According to PBEsol on r2SCAN+rVV10 geometries, an unsupported 6-cation-layer HfO₂ (100) slab cleaved from the antipolar Pbca phase (indexed on a 10.0 × 5.2 × 5.0 Å cell, at -3% biaxial strain, bare) (remark: not checked against measurements) has an E_bulk(parent crystal, same strain) − E_bulk(monoclinic P21/c, unstrained) of 125.8 meV per cation.